{"formula": "Sn2Mg2Se3Te", "sg": "Cm", "xc": "r2SCAN meta-GGA", "smallest first-neighbour distance of tin [Å]": 2.898, "longest Sn bond length in the first coordination shell [Å]": 3.130}
{"formula": "SnSi2Ge3", "sg": "Cm", "xc": "r2SCAN meta-GGA", "smallest first-neighbour distance of tin [Å]": 2.596, "longest Sn bond length in the first coordination shell [Å]": 2.644}
{"formula": "PtSn2S3Se3", "sg": "Cm", "xc": "r2SCAN+rVV10", "smallest first-neighbour distance of tin [Å]": 2.565, "longest Sn bond length in the first coordination shell [Å]": 2.693}
{"formula": "CdSnZn2Te4", "sg": "C2/m", "xc": "r2SCAN meta-GGA", "smallest first-neighbour distance of tin [Å]": 3.087, "longest Sn bond length in the first coordination shell [Å]": 3.096}
{"formula": "Sn2CdZnP2As2", "sg": "C2", "xc": "r2SCAN meta-GGA", "smallest first-neighbour distance of tin [Å]": 2.536, "longest Sn bond length in the first coordination shell [Å]": 2.614}
{"formula": "SnTi2Ca2SiO10", "sg": "C2", "xc": "HSE06 hybrid DFT", "smallest first-neighbour distance of tin [Å]": 1.911, "longest Sn bond length in the first coordination shell [Å]": 1.922}
{"formula": "SnHfS2Se2", "sg": "Cm", "case": "under uniaxial strain of -4.5% in the [001] direction", "xc": "r2SCAN+D3(BJ)", "remark": "doubtful: two programs disagree under rVV10", "smallest first-neighbour distance of tin [Å]": 2.608}